compound	space group	case	method	result
intermetallic Au5Ag2Cu	No. 139	(100)-oriented surface, 10.0 Å thick film	HSE	calculated Eg 0.00 eV
ordered Mg0.5Hg0.5S	No. 26	-	r²SCAN	calculated Eg^dir 1.627 eV